Computed values

r2SCAN+rVV10 gives Ti3SnS5Se3 [P3m1] (on the lattice of Hf3SnS5Se3) a mean distance to the nearest neighbour of 2.545 Å and a mean distance from the Ti site to its 6 nearest neighbours of 2.509 Å.
DFT-PBEsol gives NaNdSe2 [R-3m, No. 166] a volume of 26 Å³ per atom.